Calculated properties

At the r²SCAN on r²SCAN+rVV10 geometries level, a surface Ta atom (bonded to 5 N, and to F of the adsorbate; 0.5 Å below the adsorbate-free surface's top heavy atom; one of 4 alike) beside reacted SF6 (split into F2S (on Ta) and 4 × F (on Ta)) on distorted, bare (100) slab of cubic TaN (surface concentration Γ = 0.65 nm⁻²) (remark: the thin slab distorts; the surface is metastable, as it has a lower form; other products may be lower) shows a Bader effective charge of tantalum in the ground state of 2.18 e, a net Bader charge of the core-ionized tantalum atom, core-hole charge included of 1.70 e and a highest minus lowest initial-state Ta 4f7/2 core-level shift (CLS) among like atoms of 0.32 eV.